Calculated properties

- SrLaCuTe2Se [Cmcm]: r²SCAN+rVV10 r.m.s. amplitude of vibration of copper parallel to the a axis at 298 K 0.185 angstrom, square root of the b-axis mean-square displacement of Cu at 298 K 0.128 angstrom, root-mean-square displacement of copper along the c axis at 298 K 0.121 angstrom, r.m.s. amplitude of vibration of tellurium parallel to the a axis at 298 K 0.097 angstrom, square root of the b-axis mean-square displacement of Te at 298 K 0.097 angstrom, root-mean-square displacement of tellurium along the c axis at 298 K 0.110 angstrom